Simulation summary

With optB86b-vdW, we obtain for NaCu2Te2 [P-3m1] a net magnetic moment μ of 0.0 Bohr magnetons per atom.
Calculations on trigonal Mg<sub>3</sub>Se<sub>2</sub>S [P-3m1, trigonal] with r2SCAN yield a net magnetic moment μ of 0.0 Bohr magnetons per atom.
With r2SCAN, we obtain for ThFe2Al10 [Cmcm] a net magnetic moment μ of 0.0 Bohr magnetons per atom.
Calculations on orthorhombic As<sub>2</sub>Se<sub>5</sub> [Fdd2, orthorhombic] with r2SCAN+rVV10 yield a net magnetic moment μ of 0.0 Bohr magnetons per atom.